[TPSS] cubic lanthanum bismuth aluminum oxide (La3BiAl4O12) [Im-3m] (remark: doubtful: it includes the strain energy of another functional's geometry): mixing energy relative to LaAlO3 and BiAlO3 in the Pm-3m structure = -2.304 meV/atom